Simulation summary

Sc6Pt4AlGa (space group C2/m) was studied in GAM (remark: doubtful: it includes the strain energy of another functional's geometry), where its alloy formation enthalpy from the Immm parent compounds Sc3Pt2Al and Sc3Pt2Ga equals -0.873 meV per atom.

The (10-10) surface of AuCu3Sn4 (space group P-3m1) (7.2 Å film) was studied in SevenNet-l3i5 (machine-learned potential), where its surface energy γ equals 0.50 J/m².

A (010) slab of monoclinic ordered InAs0.4Sb0.6 (space group #8) (4.5 Å film) was studied in DFT-LDA (remark: doubtful: it includes the strain energy of another functional's geometry), where its surface energy γ equals 0.46 J/m².

V_Al^{0} (8-fold site) in tetragonal Ru-Cu-Al compound RuCu2Al3 (space group #123) (24-atom cell, from the pure elements) was studied in r2SCAN+SOC, where its formation energy equals 1.52 eV.